{"compound": "Br/Ru(10-10) with 2.2 Br atoms nm⁻² adsorbed on the originally clean surface", "system": "0.92 nm² surface cell", "method": "r2SCAN+rVV10", "remark": "from a provisional projection; its electronic state is in doubt; r2SCAN+rVV10's magnetism here may be an artefact", "avg. ICOHP (Ru–Ru back bonds, intact), before modification, surface Ru binding 1 added Br [eV]": -1.64, "average back-bond ICOHP to Ru after surface modification (unbroken bonds, surface Ru with 1 added Br) [eV]": -1.56}